Computed values

Formula, Space group, System, Theory, Average DOS within approximately ±0.2 eV of the Fermi level [states/eV per atom]
WMo2(010), "Fmmm, No. 69", 8.9-Å-thick slab, GGA-PBEsol, 0.911
TlPb, -, "(11-20) film, about 10 Å thick ({110} on the underlying cubic axes), with Cd for the outermost Pb", GGA-PBEsol, 0.591
Ta6Mo, "C2/m, No. 12", -, r²SCAN, 1.040
1T-TiSe2, P-3m1, "sheet, 4 layers", DFT-LDA, 0.323
AuSn2Sb2, Aea2, "(100) surface, 13.1 Å film", PBE+D3(BJ), 0.358
Li4Mg2AuGa, "R3m, No. 160", -, GGA-PBE, 0.316
ThCu2(10-11), "P6/mmm, No. 191", 10.1-Å-thick slab, DFT-LDA, 0.876
Zr2Zn(100), "I4/mmm, No. 139", 8.2-Å-thick slab, r²SCAN, 1.057